Relaxed structures from a DFT study of Al at the coincidence interface of Ru(0001) with Si-terminated 3C-SiC(111)

They can include metastable forms and reference structures, such as a clean host or a free molecule. Learned potentials proposed many of the starting structures, and made any amorphous part.

A periodic cell (AlC36Ru83Si36), relaxed in r2SCAN with the first 30 atoms held:
156
Lattice="8.1126 4.6838 0 -8.1126 4.6838 0 0 0 25.0647" pbc="T T T"
Si 0.049 0.054 21.236
Si -2.673 1.611 21.236
Si 2.736 1.611 21.236
Si -5.365 3.158 21.236
Si 0.044 3.159 21.236
Si 5.453 3.158 21.236
Si -2.655 4.737 21.236
Si 2.754 4.737 21.236
Si 0.032 6.295 21.236
C 0.943 1.608 21.711
C -1.761 6.291 21.711
C 3.647 6.291 21.711
C -1.761 3.169 21.886
C 3.648 3.169 21.886
C -4.466 4.73 21.921
C 0.943 4.73 21.921
C 6.351 4.73 21.921
C 0.943 7.853 21.886
Ru -1.768 1.61 23.75
Ru 0.943 1.608 23.803
Ru -5.817 3.943 23.75
Ru -0.408 3.943 23.75
Ru 5 3.943 23.75
Ru -3.108 3.953 23.75
Ru 2.301 3.953 23.75
Ru -4.472 6.295 23.75
Ru -1.761 6.291 23.803
Ru 0.937 6.294 23.75
Ru 3.647 6.291 23.803
Ru -0.404 8.637 23.75
Ru -3.105 2.396 0.765
Ru -0.418 2.392 0.762
Ru 2.303 2.396 0.762
Ru -7.167 4.721 0.763
Ru -4.465 4.732 0.771
Ru -1.758 4.72 0.765
Ru 0.943 4.731 0.771
Ru 3.65 4.72 0.765
Ru 6.352 4.732 0.771
Ru -3.123 7.076 0.765
Ru -0.401 7.08 0.764
Ru 2.285 7.076 0.765
Ru -1.761 1.607 2.884
Ru 0.943 1.608 2.919
Ru -0.408 3.95 2.888
Ru 5.001 3.949 2.887
Ru -5.816 3.951 2.885
Ru -3.114 3.953 2.886
Ru 2.294 3.952 2.884
Ru -4.467 6.291 2.887
Ru -1.761 6.292 2.902
Ru 0.942 6.291 2.886
Ru 3.647 6.293 2.902
Ru -0.409 8.637 2.886
Ru -3.115 2.392 5.025
Ru -0.416 2.395 5.024
Ru 2.301 2.393 5.024
Ru -7.172 4.723 5.025
Ru -4.465 4.732 5.049
Ru -1.766 4.732 5.027
Ru 0.941 4.732 5.049
Ru 3.649 4.731 5.026
Ru 6.35 4.731 5.048
Ru -3.111 7.076 5.026
Ru -0.409 7.07 5.026
Ru 2.293 7.072 5.025
Ru -1.766 1.606 7.156
Ru 0.943 1.61 7.158
Ru -3.116 3.948 7.183
Ru -5.81 3.951 7.156
Ru -0.415 3.964 7.163
Ru 2.293 3.957 7.156
Ru 4.999 3.956 7.184
Ru -4.451 6.296 7.163
Ru -1.761 6.294 7.186
Ru 0.947 6.294 7.183
Ru 3.647 6.293 7.177
Ru -0.416 8.622 7.163
Ru -0.4 2.392 9.223
Ru 2.29 2.383 9.223
Ru -7.175 4.74 9.223
Ru -3.123 2.391 9.284
Ru -4.475 4.748 9.294
Ru -1.769 4.739 9.301
Ru 0.936 4.718 9.294
Ru 3.651 4.74 9.285
Ru 6.369 4.735 9.294
Ru -3.104 7.078 9.301
Ru -0.412 7.065 9.3
Ru 2.299 7.067 9.285
Ru -1.824 1.624 11.346
Ru -5.797 3.891 11.347
Ru 2.338 3.998 11.346
Ru -0.369 3.862 11.378
Ru 5.03 3.921 11.359
Ru -3.102 3.993 11.359
Ru -4.563 6.304 11.378
Ru 0.9 6.285 11.359
Ru 3.646 6.293 11.446
Ru -0.353 8.712 11.378
Al 0.942 1.607 11.468
Ru -1.762 6.293 11.492
Si -2.606 1.6 13.672
Si -5.393 3.215 13.672
Si 0.014 3.216 13.696
Si 5.425 3.217 13.673
Si -2.697 4.679 13.673
Si 2.714 4.679 13.672
Si -5.309 6.284 13.696
Si 0.099 6.281 13.673
Si 0.01 9.361 13.695
C -1.761 6.288 14.212
C 3.647 6.287 14.218
C 0.943 1.604 14.255
C -1.766 3.166 14.376
C 3.65 3.168 14.376
C -4.466 4.723 14.384
C 0.945 4.728 14.385
C 6.348 4.728 14.384
C 0.944 7.844 14.376
Si 0.943 1.605 16.184
Si -1.764 3.165 16.238
Si 3.647 3.168 16.238
Si -4.467 4.725 16.241
Si 0.946 4.728 16.241
Si 6.349 4.73 16.241
Si -1.762 6.289 16.176
Si 3.647 6.289 16.176
Si 0.944 7.848 16.238
C -0.849 1.607 16.84
C -3.571 3.153 16.837
C 1.84 3.155 16.841
C -6.276 4.737 16.84
C -0.868 4.74 16.833
C 4.54 4.74 16.837
C -3.55 6.289 16.833
C 1.859 6.29 16.837
C -0.867 7.838 16.833
Si -0.852 1.607 18.725
Si -3.569 3.158 18.725
Si 1.841 3.16 18.725
Si -6.273 4.736 18.725
Si -0.866 4.737 18.723
Si 4.542 4.738 18.725
Si -3.554 6.29 18.723
Si 1.855 6.29 18.725
Si -0.865 7.842 18.723
C 0.029 0.03 19.34
C -2.644 1.604 19.341
C 2.765 1.604 19.34
C -5.374 3.185 19.341
C 0.034 3.186 19.339
C 5.442 3.185 19.338
C -2.674 4.713 19.339
C 2.734 4.714 19.341
C 0.061 6.288 19.339

A periodic cell (AlC36Ru83Si36), relaxed in r2SCAN with the first 30 atoms held:
156
Lattice="8.1126 4.6838 0 -8.1126 4.6838 0 0 0 25.0647" pbc="T T T"
Si 0.049 0.054 21.236
Si -2.673 1.611 21.236
Si 2.736 1.611 21.236
Si -5.365 3.158 21.236
Si 0.044 3.159 21.236
Si 5.453 3.158 21.236
Si -2.655 4.737 21.236
Si 2.754 4.737 21.236
Si 0.032 6.295 21.236
C 0.943 1.608 21.711
C -1.761 6.291 21.711
C 3.647 6.291 21.711
C -1.761 3.169 21.886
C 3.648 3.169 21.886
C -4.466 4.73 21.921
C 0.943 4.73 21.921
C 6.351 4.73 21.921
C 0.943 7.853 21.886
Ru -1.768 1.61 23.75
Ru 0.943 1.608 23.803
Ru -5.817 3.943 23.75
Ru -0.408 3.943 23.75
Ru 5 3.943 23.75
Ru -3.108 3.953 23.75
Ru 2.301 3.953 23.75
Ru -4.472 6.295 23.75
Ru -1.761 6.291 23.803
Ru 0.937 6.294 23.75
Ru 3.647 6.291 23.803
Ru -0.404 8.637 23.75
Ru -3.107 2.399 0.768
Ru -0.422 2.397 0.763
Ru 2.3 2.4 0.766
Ru -7.17 4.723 0.765
Ru -4.468 4.735 0.773
Ru -1.76 4.721 0.764
Ru 0.938 4.733 0.77
Ru 3.648 4.723 0.768
Ru 6.349 4.734 0.772
Ru -3.126 7.08 0.767
Ru -0.403 7.083 0.768
Ru 2.283 7.08 0.767
Ru -1.767 1.616 2.888
Ru 0.939 1.617 2.909
Ru -5.823 3.959 2.892
Ru -3.119 3.959 2.89
Ru -0.414 3.957 2.911
Ru 2.289 3.959 2.888
Ru 4.995 3.957 2.894
Ru -4.473 6.3 2.892
Ru -1.765 6.3 2.904
Ru 0.937 6.298 2.891
Ru 3.643 6.301 2.906
Ru -0.414 8.643 2.893
Ru -3.121 2.403 5.045
Ru -0.422 2.401 5.031
Ru 2.289 2.402 5.043
Ru -7.178 4.739 5.03
Ru -1.774 4.739 5.031
Ru 3.641 4.74 5.032
Ru -3.126 7.089 5.032
Ru -0.416 7.087 5.043
Ru 2.284 7.091 5.032
Ru -4.478 4.745 5.054
Ru 0.934 4.745 5.05
Ru 6.341 4.74 5.051
Ru -1.772 1.632 7.163
Ru 0.936 1.629 7.171
Ru -5.837 3.974 7.184
Ru -3.132 3.961 7.17
Ru -0.427 3.967 7.186
Ru 2.292 3.953 7.164
Ru 4.983 3.967 7.183
Ru -4.478 6.322 7.191
Ru -1.771 6.32 7.168
Ru 0.937 6.325 7.168
Ru 3.636 6.314 7.192
Ru -0.417 8.64 7.189
Ru 0.941 4.757 9.241
Ru -3.123 2.41 9.305
Ru -0.405 2.394 9.264
Ru 2.238 2.407 9.325
Ru -7.194 4.782 9.291
Ru -4.486 4.76 9.281
Ru -1.791 4.768 9.258
Ru 3.63 4.764 9.288
Ru 6.344 4.755 9.268
Ru -3.108 7.093 9.308
Ru -0.429 7.073 9.323
Ru 2.29 7.099 9.305
Al -0.424 3.987 11.309
Ru 5.008 3.951 11.345
Ru -4.528 6.316 11.348
Ru -1.824 1.589 11.35
Ru -5.812 3.95 11.361
Ru -3.133 4.016 11.357
Ru 2.338 4.032 11.351
Ru 0.903 6.309 11.366
Ru -0.408 8.706 11.354
Ru -1.786 6.345 11.508
Ru 3.64 6.342 11.479
Ru 0.887 1.758 11.786
Si -2.601 1.578 13.652
Si -5.382 3.206 13.658
Si 5.429 3.213 13.657
Si -2.689 4.674 13.659
Si 2.732 4.669 13.654
Si -5.272 6.266 13.672
Si 0.11 6.277 13.664
Si 0.015 9.322 13.668
Si 0.066 3.132 13.768
C 0.978 1.545 14.236
C -1.752 6.279 14.207
C 3.657 6.276 14.216
C -1.736 3.152 14.342
C 3.657 3.157 14.368
C -4.448 4.707 14.382
C 0.946 4.696 14.359
C 6.358 4.715 14.376
C 0.958 7.827 14.373
Si 0.96 1.579 16.194
Si -1.751 3.158 16.222
Si 3.657 3.157 16.228
Si -4.452 4.715 16.236
Si 0.949 4.714 16.23
Si 6.357 4.716 16.232
Si -1.755 6.282 16.167
Si 3.656 6.278 16.168
Si 0.952 7.835 16.231
C -0.835 1.596 16.824
C -3.557 3.141 16.825
C 1.846 3.14 16.827
C -6.263 4.721 16.836
C -0.861 4.731 16.823
C 4.548 4.73 16.83
C -3.542 6.281 16.829
C 1.866 6.274 16.825
C -0.858 7.828 16.829
Si -0.845 1.601 18.72
Si -3.56 3.151 18.719
Si 1.845 3.152 18.721
Si -6.267 4.728 18.726
Si -0.861 4.732 18.719
Si 4.548 4.731 18.72
Si -3.548 6.285 18.72
Si 1.859 6.281 18.719
Si -0.86 7.836 18.72
C 0.035 0.025 19.335
C -2.638 1.598 19.335
C 2.769 1.598 19.335
C -5.368 3.176 19.333
C 0.039 3.18 19.333
C 5.447 3.18 19.335
C -2.669 4.708 19.334
C 2.739 4.707 19.335
C 0.065 6.282 19.334

A periodic cell (AlC36Ru83Si36), relaxed in r2SCAN with the first 30 atoms held:
156
Lattice="8.1126 4.6838 0 -8.1126 4.6838 0 0 0 25.0647" pbc="T T T"
Si 0.049 0.054 21.236
Si -2.673 1.611 21.236
Si 2.736 1.611 21.236
Si -5.365 3.158 21.236
Si 0.044 3.159 21.236
Si 5.453 3.158 21.236
Si -2.655 4.737 21.236
Si 2.754 4.737 21.236
Si 0.032 6.295 21.236
C 0.943 1.608 21.711
C -1.761 6.291 21.711
C 3.647 6.291 21.711
C -1.761 3.169 21.886
C 3.648 3.169 21.886
C -4.466 4.73 21.921
C 0.943 4.73 21.921
C 6.351 4.73 21.921
C 0.943 7.853 21.886
Ru -1.768 1.61 23.75
Ru 0.943 1.608 23.803
Ru -5.817 3.943 23.75
Ru -0.408 3.943 23.75
Ru 5 3.943 23.75
Ru -3.108 3.953 23.75
Ru 2.301 3.953 23.75
Ru -4.472 6.295 23.75
Ru -1.761 6.291 23.803
Ru 0.937 6.294 23.75
Ru 3.647 6.291 23.803
Ru -0.404 8.637 23.75
Ru -3.102 2.398 0.765
Ru -0.418 2.395 0.774
Ru 2.306 2.398 0.765
Ru -7.165 4.721 0.766
Ru -4.461 4.732 0.773
Ru -1.758 4.721 0.767
Ru 0.946 4.731 0.77
Ru 3.651 4.72 0.769
Ru 6.356 4.733 0.771
Ru -3.121 7.078 0.77
Ru -0.397 7.083 0.768
Ru 2.287 7.078 0.77
Ru -1.759 1.611 2.9
Ru 0.948 1.611 2.912
Ru -5.812 3.952 2.894
Ru -3.108 3.954 2.903
Ru -0.405 3.954 2.899
Ru 2.297 3.954 2.901
Ru 5.003 3.952 2.894
Ru -4.461 6.295 2.893
Ru -1.758 6.296 2.908
Ru 0.946 6.296 2.893
Ru 3.65 6.296 2.908
Ru -0.405 8.641 2.904
Ru -3.112 2.397 5.033
Ru 2.313 2.398 5.032
Ru -7.163 4.723 5.033
Ru -1.764 4.739 5.032
Ru 0.954 4.742 5.042
Ru 3.65 4.732 5.04
Ru 6.356 4.73 5.045
Ru -3.11 7.081 5.035
Ru -0.4 7.081 5.04
Ru 2.299 7.081 5.037
Ru -0.404 2.397 5.06
Ru -4.46 4.737 5.061
Ru -1.749 1.621 7.15
Ru 0.952 1.617 7.141
Ru -0.408 3.962 7.146
Ru -3.105 3.945 7.186
Ru 2.303 3.948 7.188
Ru -5.818 3.961 7.188
Ru 5.004 3.967 7.19
Ru -4.449 6.307 7.185
Ru -1.751 6.305 7.183
Ru 0.957 6.303 7.188
Ru 3.657 6.299 7.191
Ru -0.401 8.638 7.194
Ru -3.106 2.394 9.322
Al -0.359 2.394 9.299
Ru 2.302 2.387 9.312
Ru -7.175 4.746 9.32
Ru -4.457 4.74 9.288
Ru -1.779 4.749 9.3
Ru 0.96 4.728 9.298
Ru 3.653 4.747 9.304
Ru 6.37 4.74 9.318
Ru -3.09 7.085 9.302
Ru -0.403 7.061 9.306
Ru 2.318 7.082 9.303
Ru -1.723 1.643 11.413
Ru -5.785 3.925 11.357
Ru -0.391 3.895 11.361
Ru 5.037 3.923 11.362
Ru -3.1 3.999 11.36
Ru 2.329 3.99 11.358
Ru -4.466 6.297 11.355
Ru 0.931 6.282 11.361
Ru -0.382 8.652 11.364
Ru -1.746 6.277 11.48
Ru 3.662 6.29 11.488
Ru 0.998 1.569 11.615
Si -2.632 1.586 13.672
Si -5.399 3.209 13.664
Si 0.009 3.216 13.67
Si 5.417 3.207 13.665
Si -2.702 4.677 13.663
Si 2.7 4.672 13.665
Si -5.318 6.283 13.664
Si 0.094 6.279 13.663
Si 0.001 9.356 13.67
C 0.932 1.603 14.213
C -1.766 6.283 14.212
C 3.634 6.281 14.213
C -1.773 3.156 14.356
C 3.64 3.161 14.364
C -4.475 4.723 14.368
C 0.933 4.723 14.377
C 6.34 4.723 14.372
C 0.937 7.845 14.364
Si 0.938 1.603 16.172
Si -1.768 3.16 16.225
Si 3.642 3.162 16.227
Si -4.472 4.725 16.229
Si 0.936 4.724 16.233
Si 6.345 4.724 16.232
Si -1.766 6.285 16.169
Si 3.64 6.285 16.173
Si 0.938 7.847 16.227
C -0.851 1.603 16.826
C -3.577 3.151 16.826
C 1.833 3.151 16.828
C -6.282 4.737 16.827
C -0.875 4.734 16.826
C 4.535 4.736 16.828
C -3.555 6.286 16.826
C 1.852 6.287 16.828
C -0.871 7.835 16.827
Si -0.853 1.606 18.719
Si -3.572 3.157 18.719
Si 1.837 3.157 18.719
Si -6.277 4.736 18.719
Si -0.87 4.735 18.719
Si 4.54 4.735 18.72
Si -3.557 6.289 18.718
Si 1.851 6.289 18.72
Si -0.868 7.841 18.719
C 0.027 0.029 19.335
C -2.647 1.603 19.334
C 2.762 1.603 19.335
C -5.377 3.184 19.334
C 0.032 3.184 19.335
C 5.44 3.184 19.335
C -2.677 4.712 19.335
C 2.731 4.712 19.335
C 0.057 6.286 19.334

A periodic cell (AlC36Ru83Si36), relaxed in r2SCAN with the first 30 atoms held:
156
Lattice="8.1126 4.6838 0 -8.1126 4.6838 0 0 0 25.0647" pbc="T T T"
Si 0.049 0.054 21.236
Si -2.673 1.611 21.236
Si 2.736 1.611 21.236
Si -5.365 3.158 21.236
Si 0.044 3.159 21.236
Si 5.453 3.158 21.236
Si -2.655 4.737 21.236
Si 2.754 4.737 21.236
Si 0.032 6.295 21.236
C 0.943 1.608 21.711
C -1.761 6.291 21.711
C 3.647 6.291 21.711
C -1.761 3.169 21.886
C 3.648 3.169 21.886
C -4.466 4.73 21.921
C 0.943 4.73 21.921
C 6.351 4.73 21.921
C 0.943 7.853 21.886
Ru -1.768 1.61 23.75
Ru 0.943 1.608 23.803
Ru -5.817 3.943 23.75
Ru -0.408 3.943 23.75
Ru 5 3.943 23.75
Ru -3.108 3.953 23.75
Ru 2.301 3.953 23.75
Ru -4.472 6.295 23.75
Ru -1.761 6.291 23.803
Ru 0.937 6.294 23.75
Ru 3.647 6.291 23.803
Ru -0.404 8.637 23.75
Ru -3.106 2.396 0.765
Ru -0.418 2.393 0.77
Ru 2.304 2.395 0.765
Ru -7.166 4.721 0.765
Ru -4.465 4.732 0.78
Ru -1.759 4.721 0.765
Ru 0.944 4.731 0.775
Ru 3.649 4.72 0.77
Ru 6.352 4.732 0.775
Ru -3.122 7.075 0.765
Ru -0.4 7.079 0.769
Ru 2.287 7.077 0.765
Ru -1.761 1.607 2.892
Ru 0.945 1.608 2.918
Ru -5.818 3.949 2.9
Ru -3.111 3.951 2.898
Ru -0.407 3.951 2.896
Ru 2.295 3.952 2.894
Ru 5.002 3.95 2.893
Ru -4.465 6.294 2.899
Ru -1.762 6.292 2.918
Ru 0.943 6.291 2.895
Ru 3.648 6.294 2.919
Ru -0.409 8.636 2.892
Ru -3.109 2.381 5.03
Ru -0.409 2.392 5.045
Ru 2.292 2.397 5.031
Ru -7.179 4.732 5.031
Ru -1.753 4.731 5.032
Ru 3.646 4.729 5.045
Ru -3.108 7.082 5.03
Ru -0.406 7.073 5.044
Ru 2.291 7.067 5.032
Ru -4.465 4.732 5.07
Ru 0.943 4.732 5.057
Ru 6.352 4.731 5.052
Ru -3.109 3.941 7.139
Ru -5.826 3.954 7.14
Ru -4.455 6.303 7.139
Ru -1.749 1.613 7.181
Ru 0.946 1.611 7.195
Ru 2.297 3.943 7.192
Ru -0.414 3.955 7.193
Ru 4.994 3.96 7.182
Ru -1.76 6.291 7.195
Ru 0.951 6.299 7.192
Ru 3.646 6.294 7.195
Ru -0.411 8.624 7.181
Al -4.464 4.734 9.222
Ru -3.117 2.366 9.311
Ru -0.401 2.395 9.313
Ru 2.288 2.371 9.323
Ru -7.188 4.749 9.311
Ru -1.773 4.748 9.324
Ru 0.945 4.734 9.294
Ru 3.641 4.736 9.312
Ru 6.354 4.734 9.291
Ru -3.088 7.083 9.312
Ru -0.409 7.065 9.313
Ru 2.317 7.077 9.324
Ru -1.801 1.595 11.36
Ru -0.38 3.94 11.363
Ru 5.036 3.927 11.359
Ru -5.74 3.955 11.366
Ru -3.152 4.014 11.366
Ru 2.294 3.981 11.363
Ru -4.503 6.231 11.366
Ru 0.918 6.277 11.364
Ru -0.404 8.678 11.36
Ru 0.938 1.623 11.518
Ru -1.746 6.293 11.518
Ru 3.641 6.282 11.518
Si -2.606 1.601 13.668
Si -5.401 3.212 13.664
Si 0.02 3.219 13.667
Si 5.425 3.22 13.667
Si -8.105 4.683 13.667
Si -2.684 4.678 13.664
Si 2.711 4.686 13.666
Si -5.313 6.298 13.664
Si 0.095 6.283 13.667
C 0.943 1.606 14.211
C -1.763 6.29 14.21
C 3.646 6.292 14.21
C -1.758 3.167 14.361
C 3.645 3.172 14.361
C -4.466 4.729 14.366
C 0.942 4.729 14.377
C 6.351 4.729 14.377
C 0.94 7.849 14.36
Si 0.942 1.607 16.171
Si -1.76 3.168 16.225
Si 3.646 3.17 16.225
Si -4.466 4.73 16.228
Si 0.942 4.729 16.234
Si 6.351 4.73 16.234
Si -1.762 6.291 16.171
Si 3.647 6.291 16.171
Si 0.942 7.851 16.225
C -0.846 1.608 16.828
C -3.57 3.156 16.826
C 1.838 3.155 16.828
C -6.277 4.74 16.826
C -0.869 4.742 16.828
C 4.54 4.742 16.828
C -3.551 6.293 16.825
C 1.858 6.292 16.828
C -0.866 7.839 16.828
Si -0.85 1.608 18.719
Si -3.569 3.16 18.718
Si 1.84 3.159 18.719
Si -6.274 4.738 18.718
Si -0.866 4.739 18.719
Si 4.542 4.738 18.719
Si -3.554 6.292 18.718
Si 1.855 6.292 18.719
Si -0.864 7.843 18.719
C 0.03 0.031 19.335
C -2.644 1.605 19.335
C 2.764 1.605 19.335
C -5.374 3.186 19.335
C 0.034 3.187 19.335
C 5.442 3.186 19.335
C -2.675 4.715 19.335
C 2.734 4.715 19.335
C 0.061 6.289 19.335

A slab (AlC36Ru84Si36, net moment 5.8 μB), relaxed in r2SCAN with the first 30 atoms held:
157
Lattice="8.1126 4.6838 0 -8.1126 4.6838 0 0 0 35.72" pbc="T T F"
Si 0.049 0.054 14.022
Si -2.673 1.611 14.022
Si 2.736 1.611 14.022
Si -5.365 3.158 14.022
Si 0.044 3.159 14.022
Si 5.453 3.158 14.022
Si -2.655 4.737 14.022
Si 2.754 4.737 14.022
Si 0.032 6.295 14.022
C 0.943 1.608 14.496
C -1.761 6.291 14.496
C 3.647 6.291 14.496
C -1.761 3.169 14.671
C 3.648 3.169 14.671
C -4.466 4.73 14.707
C 0.943 4.73 14.707
C 6.351 4.73 14.707
C 0.943 7.853 14.671
Ru -1.768 1.61 16.535
Ru -5.817 3.943 16.535
Ru -0.408 3.943 16.535
Ru 5 3.943 16.535
Ru -3.108 3.953 16.535
Ru 2.301 3.953 16.535
Ru -4.472 6.295 16.535
Ru 0.937 6.294 16.535
Ru -0.404 8.637 16.535
Ru 0.943 1.608 16.589
Ru -1.761 6.291 16.589
Ru 3.647 6.291 16.589
Al 3.647 3.169 4.814
Si 0.04 0.047 6.496
Si -2.663 1.606 6.493
Si 2.756 1.623 6.485
Si -5.365 3.17 6.496
Si 0.044 3.17 6.493
Si 5.432 3.17 6.485
Si -2.664 4.731 6.493
Si 2.754 4.714 6.485
Si 0.042 6.29 6.496
C 0.947 1.608 7.078
C -1.761 3.169 7.085
C -4.467 4.733 7.084
C 0.947 4.73 7.084
C 6.349 4.727 7.084
C -1.763 6.294 7.078
C 3.646 6.288 7.078
C 0.943 7.853 7.088
C 3.647 3.169 7.195
Si 0.945 1.61 8.987
Si -1.761 3.169 8.994
Si 3.647 3.169 9.034
Si -4.465 4.733 8.994
Si 0.945 4.728 8.994
Si 6.349 4.729 8.994
Si -1.764 6.292 8.987
Si 3.648 6.289 8.987
Si 0.943 7.853 8.996
C -0.855 1.607 9.6
C -3.566 3.165 9.6
C 1.837 3.165 9.619
C -6.27 4.734 9.603
C -0.862 4.734 9.6
C 4.549 4.738 9.619
C -3.557 6.287 9.619
C 1.849 6.291 9.603
C -0.862 7.849 9.603
Si -0.856 1.608 11.503
Si -3.565 3.166 11.503
Si 1.838 3.166 11.51
Si -6.27 4.734 11.504
Si -0.862 4.733 11.503
Si 4.549 4.737 11.51
Si -3.558 6.288 11.51
Si 1.848 6.291 11.504
Si -0.862 7.85 11.504
C 0.032 0.034 12.113
C -2.645 1.608 12.117
C 2.761 1.605 12.117
C -5.372 3.183 12.113
C 0.033 3.184 12.117
C 5.445 3.183 12.117
C -2.671 4.715 12.117
C 2.736 4.718 12.117
C 0.057 6.289 12.113
Ru -3.103 2.396 18.617
Ru -0.419 2.393 18.617
Ru 2.305 2.396 18.617
Ru -7.167 4.719 18.618
Ru -4.465 4.731 18.62
Ru -1.758 4.719 18.618
Ru 0.944 4.731 18.62
Ru 3.65 4.719 18.618
Ru 6.352 4.731 18.62
Ru -3.123 7.077 18.617
Ru -0.399 7.08 18.617
Ru 2.285 7.077 18.617
Ru -1.76 1.608 20.745
Ru -5.817 3.95 20.746
Ru -3.112 3.95 20.745
Ru -0.409 3.95 20.746
Ru 4.999 3.95 20.746
Ru 2.296 3.95 20.745
Ru -4.464 6.292 20.745
Ru 0.945 6.292 20.745
Ru -0.408 8.634 20.745
Ru 0.943 1.608 20.759
Ru -1.761 6.292 20.759
Ru 3.647 6.292 20.759
Ru -3.109 2.39 22.889
Ru -0.411 2.391 22.889
Ru 2.299 2.39 22.889
Ru -7.169 4.728 22.889
Ru -4.465 4.731 22.895
Ru -1.761 4.728 22.889
Ru 0.944 4.731 22.895
Ru 3.648 4.728 22.889
Ru 6.352 4.731 22.895
Ru -3.115 7.075 22.889
Ru -0.405 7.074 22.889
Ru 2.293 7.075 22.889
Ru -1.759 1.61 25.026
Ru 0.945 1.609 25.025
Ru -5.816 3.95 25.027
Ru -3.11 3.95 25.026
Ru -0.407 3.95 25.027
Ru 2.298 3.951 25.026
Ru 5.001 3.95 25.027
Ru -4.463 6.294 25.026
Ru -1.759 6.292 25.025
Ru 0.945 6.294 25.026
Ru 3.649 6.292 25.025
Ru -0.406 8.634 25.026
Ru -3.109 2.39 27.162
Ru -0.404 2.391 27.162
Ru 2.299 2.39 27.162
Ru -7.165 4.733 27.163
Ru -4.461 4.733 27.165
Ru -1.757 4.733 27.162
Ru 0.948 4.733 27.165
Ru 3.651 4.733 27.162
Ru 6.356 4.733 27.165
Ru -3.109 7.075 27.162
Ru -0.405 7.074 27.162
Ru 2.3 7.075 27.162
Ru -1.756 1.611 29.208
Ru 0.947 1.61 29.21
Ru -5.813 3.952 29.208
Ru -3.108 3.951 29.208
Ru -0.405 3.952 29.208
Ru 2.3 3.951 29.208
Ru 5.003 3.952 29.208
Ru -4.46 6.295 29.208
Ru -1.757 6.294 29.21
Ru 0.948 6.295 29.208
Ru 3.652 6.294 29.21
Ru -0.404 8.635 29.208
